We ran HSE06 hybrid DFT on the (10-10) rhombohedral AgCuF6 surface (R-3) (6.1 Å film) and found that its IP is 10.01 eV.